First-principles data

When Ta₈W₂Ru [C2/m, #12] is calculated with r2SCAN meta-GGA, the electrons per atom (filled shells, Ta 5d) is 4.0, the band centre from the Fermi level (filled shells, Ta 5d) is -2.09 eV, the electrons per atom (filled shells, W 5d) is 5.1, the band centre from the Fermi level (filled shells, W 5d) is -2.11 eV, the electrons per atom (filled shells, Ru 4d) is 7.2 and the band centre from the Fermi level (filled shells, Ru 4d) is -2.85 eV. When Bi₂Ge₂Te₅ [R3m, #160] is calculated with r2SCAN+rVV10, the electrons per atom (filled shells, Bi 6s) is 2.0, the band centre from the valence band top (filled shells, Bi 6s) is -11.52 eV, the electrons per atom (filled shells, Bi 6p) is 2.6, the electrons per atom (filled shells, Ge 4s) is 1.8, the band centre from the valence band top (filled shells, Ge 4s) is -7.55 eV and the electrons per atom (filled shells, Ge 4p) is 2.2. When SrAc₂S₄ [I4̄2d, #122] is calculated with r2SCAN+rVV10, the electrons per atom (filled shells, Ac 6d) is 1.8, the electrons per atom (filled shells, Ac 5f) is 0.5, the band centre from the valence band top (filled shells, Ac 5f) is -2.61 eV, the electrons per atom (filled shells, S 3p) is 4.8 and the band centre from the valence band top (filled shells, S 3p) is -1.59 eV. When ScRuCuIn [Pmmm] is calculated with r2SCAN meta-GGA, the electrons per atom (filled shells, In 5s) is 1.1, the band centre from the Fermi level (filled shells, In 5s) is -6.72 eV, the electrons per atom (filled shells, In 5p) is 2.5 and the band centre from the Fermi level (filled shells, In 5p) is -3.35 eV. When Hg₃CdS₄ [Pmn2₁, #31] is calculated with r2SCAN+rVV10, the electrons per atom (filled shells, Hg 5d) is 10, the band centre from the valence band top (filled shells, Hg 5d) is -6.39 eV, the electrons per atom (filled shells, Cd 4d) is 10, the band centre from the valence band top (filled shells, Cd 4d) is -8.02 eV, the electrons per atom (filled shells, S 3p) is 5.1 and the band centre from the valence band top (filled shells, S 3p) is -2.58 eV. We ran r2SCAN+rVV10 on C₂₀H₁₄N₆PdS₄ [P1̄, #2] and found that its electrons per atom (filled shells, Pd 4d) is 9.0, its band centre from the valence band top (filled shells, Pd 4d) is -2.97 eV, its electrons per atom (filled shells, C 2p) is 2.5, its band centre from the valence band top (filled shells, C 2p) is -6.38 eV, its electrons per atom (filled shells, N 2p) is 3.2 and its band centre from the valence band top (filled shells, N 2p) is -5.13 eV. We ran r2SCAN meta-GGA on BaScIO6 [P312] and found that its electrons per atom (filled shells, O 2p) is 5.0 and its band centre from the valence band top (filled shells, O 2p) is -1.83 eV. We ran r2SCAN meta-GGA on K2TaF7 [Pnma] and found that its electrons per atom (filled shells, K 3p) is 6.0, its band centre from the valence band top (filled shells, K 3p) is -9.10 eV, its electrons per atom (filled shells, Ta 5d) is 2.0, its band centre from the valence band top (filled shells, Ta 5d) is -3.32 eV, its electrons per atom (filled shells, F 2p) is 5.6 and its band centre from the valence band top (filled shells, F 2p) is -1.63 eV. We ran r2SCAN+rVV10 on Rb2MnSnS4 [I-4] and found that its electrons per atom (filled shells, Sn 5p) is 2.0, its electrons per atom (filled shells, S 3p) is 5.0 and its band centre from the valence band top (filled shells, S 3p) is -2.34 eV. We ran r2SCAN meta-GGA on Au2SbSe [R-3m] and found that its electrons per atom (filled shells, Au 5d) is 9.6, its band centre from the Fermi level (filled shells, Au 5d) is -4.52 eV, its electrons per atom (filled shells, Sb 5s) is 1.8, its band centre from the Fermi level (filled shells, Sb 5s) is -9.46 eV, its electrons per atom (filled shells, Sb 5p) is 3.2 and its band centre from the Fermi level (filled shells, Sb 5p) is -3.83 eV. We ran r2SCAN+U on Na₂Ba₆Mn₂Ta₂O₁₇ [P3̄m1, #164] and found that its electrons per atom (filled shells, O 2p) is 5.1 and its band centre from the valence band top (filled shells, O 2p) is -2.27 eV. We ran r2SCAN+rVV10 on rubidium hydrogen sulfide [P2₁/m, #11] and found that its electrons per atom (filled shells, Rb 4p) is 6.0, its band centre from the valence band top (filled shells, Rb 4p) is -9.79 eV, its electrons per atom (filled shells, H 1s) is 0.7, its band centre from the valence band top (filled shells, H 1s) is -5.59 eV, its electrons per atom (filled shells, S 3p) is 5.0 and its band centre from the valence band top (filled shells, S 3p) is -1.18 eV.